DFT results

| formula | symmetry | system | functional | remark | result |
|---|---|---|---|---|---|
| In3Ni2Zr | P6/mmm, hexagonal | - | vdW-DF2 | - | density of states within about 0.2 eV of the Fermi energy 0.686 states/eV per atom |
| HfTiZr4Si4 | P4/m | - | HSE06 | - | density of states within about 0.2 eV of the Fermi energy 0.600 states/eV per atom |
| Y6Sc2CN | P4/mmm | - | r2SCAN | - | density of states within about 0.2 eV of the Fermi energy 1.402 states/eV per atom |
| Ga5Ru2Ba | Immm, orthorhombic | - | vdW-DF2 | - | density of states within about 0.2 eV of the Fermi energy 0.569 states/eV per atom |
| W | Fd-3m | - | LDA | - | density of states within about 0.2 eV of the Fermi energy 1.350 states/eV per atom |
| Nb4TaP5 | R-3m, rhombohedral | at 6 GPa | PBEsol | - | density of states within about 0.2 eV of the Fermi energy 0.692 states/eV per atom |
| InCuNi4 | F-43m, cubic | - | PBEsol+SOC | - | density of states within about 0.2 eV of the Fermi energy 0.955 states/eV per atom |
| ZnPtCu3 | C2/c, monoclinic | - | PBEsol | - | density of states within about 0.2 eV of the Fermi energy 0.316 states/eV per atom; arithmetic mean of the Voigt and Reuss shear moduli 47.29 GPa; aggregate Young's modulus Y (VRH) 130.3 GPa; Poisson's ratio (Voigt–Reuss–Hill average) 0.378; longitudinal sound speed in the polycrystalline material 4.492 km s⁻¹; polycrystalline shear wave velocity 1.989 km s⁻¹ |
| C15 HfW2 | Fd-3m | - | r2SCAN-L | - | density of states within about 0.2 eV of the Fermi energy 0.424 states/eV per atom |
| Co5Y2P2 | P4/mmm, tetragonal | - | MS-PBEl | - | density of states within about 0.2 eV of the Fermi energy 0.339 states/eV per atom; spin polarization around the Fermi energy 1.42 %; maximum spin magnetic moment on a single atom 1.268 Bohr magnetons |
| HgTe | P63/mmc | at 4 GPa | WC | doubtful | density of states within about 0.2 eV of the Fermi energy 0.437 states/eV per atom |
| Au2Mg2SrSi2 | R-3m, rhombohedral | - | rSCAN | - | density of states within about 0.2 eV of the Fermi energy 0.198 states/eV per atom |